DFT results

## Si<sub>40</sub>O<sub>40</sub>N<sub>18</sub>C<sub>10</sub>H<sub>14</sub> model of amorphous SiOCN with 11 at.% hydrogen, reaction Si-O + H2O → Si-OH + H-O of one molecule with one Si-O bond, single representative site, bond length 1.66 Å, bond angle 120° at the leaving O, nearest neighbors 2 O, 1 N and 1 C for the attacked Si and 2 Si for the leaving O
transition-state theory on r2SCAN+rVV10 results
remark: not checked against measurements; the glass is a bond-switching model; the attacked bond doesn't fully break; no tunnelling or back reaction
log₁₀(k<sub>0</sub>/s⁻¹) at 900 °C, with the zero-point term absorbed into the prefactor k<sub>0</sub>: 11.8

## gaseous Ru(cod)(CO)2, name: dicarbonyl(1,5-cyclooctadiene)ruthenium
r2SCAN-D4//ωB97X-D3(BJ) results
remark: not checked against measurements
IP_vert: 7.52 eV
adiabatic ionisation energy: 6.55 eV
vertical EA: 0.88 eV
electron affinity E(optimized neutral) − E(optimized anion): 1.23 eV
vertical detachment energy of the anion: 1.61 eV